Simulation summary

According to r2SCAN+D3(BJ), monoclinic La4Se3SAt4 (Cm) has a lowest zone-center optical phonon frequency (negative if imaginary) of 36.72 cm-1.